Calculated properties

Q: What does r²SCAN give for Cl3H4NSn in R3?
A: The heat of formation is -0.8 eV atom⁻¹.